Calculated properties

At the DFT (PBEsol) level, potassium trifluorostannate(II) [Pm-3m] shows an elastic constant C44 of 6.45 GPa, a Poisson's ratio (Hill average) of 0.360, a longitudinal speed of sound in a polycrystal of 4.190 km/s, a transverse speed of sound in a polycrystal of 1.961 km/s and an elastic Debye temperature of 241.6 K.